Calculated properties

1. Pb2SnSSe2 (Immm): AM05 volume 27.7 Å^3/atom